Computed values

According to GAM, GeSc2Te4 (space group I-4m2, #119) (remark: doubtful) has a directional harmonic mean hole mass ⟨1/mh*⟩⁻¹ of 0.531 m0.
According to PBEsol+DMFT, Ni5Cu2Au2 (space group Immm) (+1% biaxial strain in the (001) plane) has a largest long-lived d-shell local moment in the paramagnetic state of 0.351 μB, an instantaneous d-shell moment (maximum over sites) of 1.020 μB and an effective mass enhancement of 2.424.